Simulation summary

1. Zr2PbCaO6 in Amm2, #38, at p = 16 GPa: GGA-PBEsol harmonic average of the effective mass of holes over crystal directions 0.500 m0